ωB97M-V//ωB97X-D3(BJ) gives the gas-phase dissociation SiHEt⁻ → SiH + C2H5⁻ (remark: not checked against measurements) a D(0 K) of 3.92 eV.
ωB97M-V/SMD//B3LYP-D4 gives the aqueous cleavage of the Mo-O bond of MoO2(OH)-OMoO2OH (a cluster model of MoO3) by HCl (3 further explicit waters, etchant at 1 mol/L, its parts already together, a path on which the metal first binds the new group) (remark: this method missed its lab check; includes the metal's uptake of water; the metal may hold too few waters; forms with a further bridge, which can be much lower, were left out) a relative Gibbs energy of the pre-reactive complex (25 °C, separated reactants as zero) of 5.1 kJ/mol, a ΔG‡(TS1) vs. separated reactants (Mo–Cl formation, 25 °C) of 22.8 kJ/mol, a ΔG for forming the first intermediate, with the bond unbroken and a new non-water ligand on the metal, from the separate reactants at 25 °C of -19.4 kJ/mol, a ΔG‡(TS2, H transfer) measured from the separated reactants at 25 °C of 15.5 kJ/mol, a Gibbs free energy of the second intermediate (bond intact, new non-water ligand on the metal) relative to the separated reactants at 25 °C of 14.8 kJ/mol and a free energy of the third transition state (Mo-O bond breaking) with respect to the isolated reactants at 25 °C of 69.3 kJ/mol.
PBE0-D3(BJ)/SMD//B3LYP-D4 predicts that the reaction Si(OH)3-SiH3 + OH⁻ (Si-Si cleavage, aqueous, Si cluster model) (microsolvated by 2 extra waters, 1 mol/L etchant, associative route) (remark: this method missed its lab check) has a Δ‡G at 25 °C (greatest increase from the reactants or any preceding local minimum) of 52.8 kJ/mol and a base-10 logarithm of the per-bond Eyring rate in s⁻¹ at 25 °C and an etchant concentration of 1 mol L⁻¹ of 3.5.
CCSD(T)//ωB97X-D3(BJ) predicts that the F⁻ + SiF3SiF2⁺ ion-pair channel of gas-phase Si2F6 under electron impact (parent molecule: hexafluorodisilane) (remark: not checked against measurements) has a thermochemical threshold at 0 K of 11.77 eV.
ωB97X-D3(BJ) predicts that the gas-phase ligand exchange MoI4 + AlH(CH3)2 → MoHI3 + Al(CH3)2I has an interatomic distance R(Mo-H) of the newly created bond in the first product of 1.65 angstrom, a MBO of the newly formed Mo–H bond in product 1 of 0.97, a Hirshfeld partial charge on the Mo atom of the first product of 0.36 e, a newly formed Al–I bond distance in product 2 of 2.47 angstrom, a Mayer's bond order for the new aluminum-iodine bond in the second-listed product of 1.13 and a Hirshfeld charge on Al in the second product of 0.53 e.
RPBE gives the hydrogen-nitrogen pair (H(i)–N(Se)) in 2H-tungsten diselenide (2H stacking, experimental cell dimensions, defect charge 0, trigonal C3v configuration) a bond length r(N–H) in the defect centre of 1.021 angstrom.
rev-vdW-DF2//r2SCAN+rVV10 predicts that the etch step (*Si)2(*SiH)Si(OH) + HF(g) → (*Si)2(*SiH)SiF + H2O(g) (HF replacing OH) on Si(100)-(2×1), with one OH and one H on each dimer, and every OH on the same side of the row (1.18 nm² cell) (remark: not checked against measurements) has an E_ads before reaction (negative = bound) of -0.70 eV, an overall reaction energy, separated reactants to separated products of -0.33 eV, a ΔE from separated reactants to adsorbed products, prior to desorption of -0.70 eV and a desorption energy of the volatile product of 0.37 eV.
B2GP-PLYP-D3(BJ)//ωB97X-D3(BJ) predicts that the gas-phase dissociative ionization e⁻ + GaH(OEt) → Ga(OEt)⁺ + H + 2 e⁻ (remark: not checked against measurements) has a thermochemical threshold at 0 K of 9.96 eV.
r2SCAN+rVV10//rev-vdW-DF2 gives SiH3CH2CHCH2* -> SiH2CH2CHCH2* + H* on δ-Ni2Si(100) with Ni termination, in the b < a < c setting (remark: not checked against measurements) a ΔrE for separately adsorbed species of -0.28 eV.
transition-state theory on r2SCAN+rVV10 predicts that tricarbonyl(trimethylenemethane)ruthenium adsorbed on a full inhibitor layer of ethanol (bound by EtOH + OH* → C2H5O* + H2O; 5.6 per nm²) on Cu2O(100) with 5.6 bridging OH per nm² (a model of copper's native oxide) (1.43 nm² cell, gas at 10 Pa) (remark: not checked against measurements; with estimated vibrations) has a log10 θ_mol,eq (fractional, non-reactive) at 250 °C of -10.7.
r2SCAN-D4//ωB97X-D3(BJ) predicts that dissociative electron ionisation of an isolated Ru(C2H4)(CO)4 molecule into Ru(C2H4)(CO)3⁺, neutral CO and 2 outgoing electrons (remark: not checked against measurements) has a thermochemical threshold at 0 K of 9.03 eV.
HSE06 on r2SCAN geometries gives an O atom (neighbours Ga at 1.87 Å (which has 3 O), Zn at 2.14 Å (5 O), In at 2.21 Å (5 O), In at 2.32 Å (5 O); 2.86 Å from the defect) at an O vacancy (charge +1; the missing O was bonded to 2 Ga and 1 Zn; nearest metals Ga at 1.8 Å, Ga at 1.9 Å, Zn at 2.2 Å, Zn at 3.6 Å and Zn at 3.7 Å) in amorphous In-Ga-Zn oxide (In:Ga:Zn = 1:4:1) (remark: not checked against measurements; a learned potential made the glass; this form is never the stable one in HSE06) a one-third of the trace of the ¹⁷O hyperfine tensor of -36.3 MHz, a principal ¹⁷O hyperfine coupling constant of smallest magnitude of -25.5 MHz, a ¹⁷O hyperfine tensor eigenvalue of second-largest magnitude of -25.8 MHz and a largest-magnitude ¹⁷O A-tensor principal component of -57.8 MHz.